Calculated properties

Within RPBE on rescaled r2SCAN geometries, brittle cleavage along a (001) sheet of Al solutes occupying Si lattice sites in MoSi2 (I4/mmm) (C11b structure, 2.44 Al per nm² or 1 per 4 primitive cells of the plane, charge-neutral cell, cleaved between atomic planes 1.33 Å apart, Si-terminated on both sides) (remark: not checked against measurements) is found to have a change in the work of rigid separation from the pure host value, per aluminum atom of -0.10 eV, a critical stress σc for rigid cleavage, estimated at the r²SCAN peak-stress opening of 30.5 GPa and a peak traction change Δσ_max/σ_max,0 relative to the pure crystal (estimated at the r²SCAN peak opening) of -5.1 %.
Within r2SCAN+rVV10 on r2SCAN geometries, cleavage through a sheet of Al on Ga sites in the (10-10) plane of GaN (P63mc) (wurtzite structure, 1.51 Al per nm² or 1 per 4 primitive cells of the plane, neutral cell, cut between atomic planes 1.84 Å apart, with Ga and N outermost on both sides) (remark: not checked against measurements) is found to have a change in the work of rigid separation from the pure host value, per aluminum atom of 0.44 eV, a critical stress σc for rigid cleavage, estimated at the r²SCAN peak-stress opening of 39.0 GPa and a peak traction change Δσ_max/σ_max,0 relative to the pure crystal (estimated at the r²SCAN peak opening) of 1.2 %.
Brittle cleavage along a (0001) sheet of Al solutes occupying Ru lattice sites in Ru (P63/mmc) (aluminum sheet concentration 15.79/nm², equivalent to 1 in each primitive planar cell, neutral supercell, split at an interlayer distance of 2.13 Å) was studied in r2SCAN+rVV10 on r2SCAN geometries (remark: not checked against measurements), where its change in the work of rigid separation from the pure host value, per aluminum atom equals -0.35 eV, its critical stress σc for rigid cleavage, estimated at the r²SCAN peak-stress opening equals 39.8 GPa and its peak traction change Δσ_max/σ_max,0 relative to the pure crystal (estimated at the r²SCAN peak opening) equals -3.1 %.